DFT results

PBE+D3 run on K6CSe (#187) (remark: doubtful) finished: mean density of states in a window of roughly ±0.2 eV centred on EF = 0.447 states/eV per atom
WC run on Hf2SnTiO8 (#121) finished: ΔEf = -2.97 eV per atom
LDA run on Ti2VCu3 (#156), at 8 GPa finished: mean density of states in a window of roughly ±0.2 eV centred on EF = 0.816 states/eV per atom
PBEsol run on CuNi3In2 (#187), -0.5% biaxial strain in the (0001) plane (remark: doubtful) finished: lattice strain Δd/d0 of the (0001) planes = 0.420 %